Simulation summary

When Pb substituting for Sr (10-fold site) in Sr3V2O8 in R-3m (1 in 6) is calculated with r²SCAN+rVV10, the energy of substitution is 4.64 eV.

When a Hg-on-Ga substitution (site 3 of 3) in tetragonal InGa5Sb6 in P-4m2 (site fraction 1/10) is calculated with MS0 (remark: doubtful: it includes the strain energy of another functional's geometry), the energy of substitution is 0.51 eV.

When an As-on-O substitution (1-fold site) in macedonite (PTO) (site fraction 1/18) is calculated with HSE06, the energy of substitution is 6.05 eV.

When a S-on-B substitution in orthorhombic ruthenium diboride (site fraction 1/16) is calculated with optPBE-vdW, the energy of substitution is 2.78 eV.